## Zr3Ga5 (Cmcm), Na substituting for Zr (9-fold site), 1 in 12
DFT-PBEsol results
near-Fermi-level density of states (DOS, window half-width ≈ 0.4 eV): 0.406 states/eV per atom

## N1 Ti3 Zn3 (Fd-3m, #227), point defect In(Zn) (6-fold site), 1 in 12
r2SCAN+rVV10 results
near-Fermi-level density of states (DOS, window half-width ≈ 0.4 eV): 0.661 states/eV per atom